* AlGa4La3O14Sn [P3, #143]: MACE-MPA-0 (machine-learned potential) shear modulus (Hill average) 40.29 GPa, Young's modulus (Hill average) 108.8 GPa, highest zone-centre vibration of the computed cell 773.7 cm⁻¹, energy of mixing from La3Ga5SnO14 and La3Al5SnO14 in the P321 structure -0.455 meV/atom, Poisson's ratio (Hill average) 0.351, longitudinal speed of sound in a polycrystal 5.564 km/s
* CdSe2Te2Zn3 [Amm2, #38], neutral Cd vacancy defect, 32 atoms per supercell: DFT (LDA) computed gap between filled and empty levels 0.184 eV
* B2Ca3PdPt6 [C2/m, #12], Cu replacing Pt, 1 out of 18: DFT-r2SCAN lattice constant a 9.454 Å, lattice constant b 5.506 Å, lattice constant c 8.190 Å, mean distance from the doped site to its 2 nearest neighbours 2.210 Å, change in volume per atom -0.500 %
* 2H-tantalum(IV) sulfide: r²SCAN+D3(BJ) density of states within about 0.4 eV of the Fermi level 0.616 states/eV per atom